I-4 Ti3Ge(110) on F-43m SiC(110) by r²SCAN+rVV10 -> minimum interfacial distance 2.05 angstrom, interfacial dipole shift -1.18 eV
tetragonal NbRu(101)/cubic NbRuSb(110) interface by r²SCAN+rVV10 -> minimum interfacial distance 2.65 angstrom, interfacial dipole shift 0.86 eV